First-principles data

surface-hydroxylated bixbyite-structured Y$_{2}$O$_{3}$(111) bearing 3.1 bridge-bonded OH per nm², surface Y atom (bonded to 5 O, and to O of the adsorbate; 1.5 Å below the adsorbate-free surface's top heavy atom; one of 2 alike) beside reacted hexafluoroacetylacetone (enol) (split into C5HF6O2 (on Y) and H (on O)), adsorbed at a surface density of 0.52 × 10¹⁴ per cm² / r2SCAN ΔSCF on r2SCAN+rVV10 geometries (remark: its lab check passed, but had no case like this; its calibration, in a metal, may not carry over; other products may be lower; less sure for a transition metal in a compound) / core-level Y 3d5/2 binding energy (from the vacuum level of the adsorbate-free surface, calibrated to one measured line): 160.25 eV